## low-density a-InGaZnO$_{4}$ model with ρ = 5.24 g·cm⁻³, O atom (neighbours Ga at 1.83 Å (which has 4 O), In at 2.09 Å (5 O), In at 2.19 Å (5 O)), quenched structure 4, no defects, broadening of 1 eV, energy axis shifted so the ZnO peak matches experiment
LAK with a full core hole on r²SCAN geometries results
remark: such values missed their lab check; a learned potential made the glass
E$_{onset}$ (O K-edge, σ = 0.25 Mb): 531.58 eV
intensity-weighted mean energy of the O K-edge absorption (528–548 eV): 538.58 eV
O K-edge NEXAFS peak position (1st of 4): 533.0 eV
O K-edge XAS peak position (peak 2 of 4): 536.6 eV
oxygen K-edge NEXAFS peak position (3rd peak out of 4): 539.7 eV
X-ray absorption peak energy E$_{p}$ (O K edge, 4th of 4 peaks): 543.5 eV